First-principles data

Q: What does r2SCAN give for HgCo(SeCN)4 [I-4, tetragonal]?
A: The other spins edge below the valence band top is 0.22 eV and the other spins edge above the conduction band bottom is 0.55 eV.

Q: What does r²SCAN+U give for the copper manganese vanadium oxide CuMnV4O12 [C2, monoclinic]?
A: The other spins edge below the valence band top is 1.36 eV and the other spins edge above the conduction band bottom is 1.40 eV.

Task: estimate the r2SCAN result for the magnesium gallium chromium nitride Mg2GaCrN4 [Pmn21, orthorhombic].
Answer: other spins edge below the valence band top 1.54 eV and other spins edge above the conduction band bottom 0.91 eV

Task: estimate the r²SCAN+rVV10 result for ReH6Cl12 [P-1, triclinic].
Answer: other spins edge below the valence band top 1.07 eV and other spins edge above the conduction band bottom 0.36 eV

Q: What does r²SCAN+U give for the thallium lead plutonium oxide Tl2PbPu3O12 [P-1, triclinic]?
A: The other spins edge below the valence band top is 0.01 eV and the other spins edge above the conduction band bottom is 0.08 eV.

Task: estimate the r²SCAN+U result for V3O5F3 [Cc, monoclinic].
Answer: other spins edge below the valence band top 1.72 eV and other spins edge above the conduction band bottom 0.66 eV

Q: What does r²SCAN+U give for the indium vanadium oxide In2V2O7 [Cm, monoclinic]?
A: The other spins edge below the valence band top is 2.43 eV and the other spins edge above the conduction band bottom is 0.90 eV.

Q: What does r²SCAN+U give for VOF [Pnma, orthorhombic]?
A: The other spins edge below the valence band top is 2.22 eV and the other spins edge above the conduction band bottom is 1.18 eV.

Task: estimate the r2SCAN result for the lanthanum gadolinium oxide La13Gd3O24 [C2, monoclinic].
Answer: other spins edge below the valence band top 0.02 eV and other spins edge above the conduction band bottom 0.02 eV

Q: What does r²SCAN+U give for the calcium nickel tantalum oxide Ca2NiTa2O8 [C2/c, monoclinic]?
A: The other spins edge below the valence band top is 0.25 eV and the other spins edge above the conduction band bottom is 0.57 eV.

Task: estimate the r²SCAN+U result for h-MnInO3 [P63cm, hexagonal].
Answer: other spins edge below the valence band top 0.50 eV and other spins edge above the conduction band bottom 0.61 eV

Task: estimate the r²SCAN+U+rVV10 result for the lead manganese chloride Pb3MnCl8 [C222, orthorhombic].
Answer: other spins edge below the valence band top 0.09 eV and other spins edge above the conduction band bottom 0.00 eV

Q: What does r²SCAN+U give for CsVO(PO4) [P212121, orthorhombic]?
A: The other spins edge below the valence band top is 1.73 eV and the other spins edge above the conduction band bottom is 0.69 eV.

Q: What does r²SCAN+rVV10 give for Sb2CNS3F11 [P-1, triclinic]?
A: The other spins edge below the valence band top is 1.68 eV and the other spins edge above the conduction band bottom is 0.97 eV.

Task: estimate the r²SCAN+rVV10 result for C26H20MnN10O4S2 [P-1].
Answer: other spins edge below the valence band top 1.35 eV and other spins edge above the conduction band bottom 0.01 eV

Q: What does r2SCAN give for EuMg(CO3)2 [R-3]?
A: The other spins edge below the valence band top is 4.52 eV and the other spins edge above the conduction band bottom is 0.14 eV.

Q: What does r²SCAN+U give for KCr(C2O4)2·2H2O [C2/m, monoclinic]?
A: The other spins edge below the valence band top is 0.29 eV and the other spins edge above the conduction band bottom is 0.07 eV.

Q: What does r²SCAN+U give for Cu3MnV4O14 [P1]?
A: The other spins edge below the valence band top is 1.11 eV and the other spins edge above the conduction band bottom is 1.15 eV.

Task: estimate the r²SCAN+U result for the rubidium sodium manganese oxide Rb3NaMn2O8 [P-3m1, trigonal].
Answer: other spins edge below the valence band top 1.49 eV and other spins edge above the conduction band bottom 0.92 eV

Task: estimate the r²SCAN+rVV10 result for Eu4OCl6 [P63mc].
Answer: other spins edge below the valence band top 4.20 eV and other spins edge above the conduction band bottom 0.44 eV

Q: What does r²SCAN+U+rVV10 give for the manganese fluoride MnF5 [Pbcm, orthorhombic]?
A: The other spins edge below the valence band top is 0.57 eV and the other spins edge above the conduction band bottom is 2.05 eV.

Task: estimate the r²SCAN+U result for AgMgCrF6 [P-31c].
Answer: other spins edge below the valence band top 0.08 eV and other spins edge above the conduction band bottom 0.40 eV

Task: estimate the r²SCAN+U result for NiGeTaO6 [P42nm, tetragonal].
Answer: other spins edge below the valence band top 0.04 eV and other spins edge above the conduction band bottom 2.00 eV

Task: estimate the r²SCAN+U+rVV10 result for the cesium manganese iodide Cs3MnI5 [I4/mcm, tetragonal].
Answer: other spins edge below the valence band top 0.01 eV and other spins edge above the conduction band bottom 0.40 eV

Q: What does r²SCAN+U+rVV10 give for CsMoBr6 [C2/c]?
A: The other spins edge below the valence band top is 0.24 eV and the other spins edge above the conduction band bottom is 1.50 eV.

Task: estimate the r2SCAN result for the sodium indium chromium sulfide NaInCr4S8 [F-43m, cubic].
Answer: other spins edge below the valence band top 0.24 eV and other spins edge above the conduction band bottom 0.32 eV

Q: What does r²SCAN+U+rVV10 give for the potassium sodium vanadium iodide K3Na3VI8 [R-3m, rhombohedral]?
A: The other spins edge below the valence band top is 0.73 eV and the other spins edge above the conduction band bottom is 0.86 eV.

Task: estimate the r²SCAN+U result for the yttrium molybdenum oxide Y2Mo2O7 [I41/a, tetragonal].
Answer: other spins edge below the valence band top 1.97 eV and other spins edge above the conduction band bottom 1.27 eV

Q: What does r²SCAN+U+rVV10 give for Cs2CuBr2Cl2 [Cmce, orthorhombic]?
A: The other spins edge below the valence band top is 0.26 eV and the other spins edge above the conduction band bottom is 3.21 eV.

Task: estimate the r²SCAN+U+rVV10 result for the copper platinum chloride Cu5PtCl12 [C2/m, monoclinic].
Answer: other spins edge below the valence band top 0.13 eV and other spins edge above the conduction band bottom 0.61 eV

Task: estimate the r2SCAN result for the iridium fluoride IrF4 [P212121, orthorhombic].
Answer: other spins edge below the valence band top 0.20 eV and other spins edge above the conduction band bottom 1.30 eV

Task: estimate the r²SCAN+U result for Cr(BF4)2 [C2/c, monoclinic].
Answer: other spins edge below the valence band top 3.71 eV and other spins edge above the conduction band bottom 2.31 eV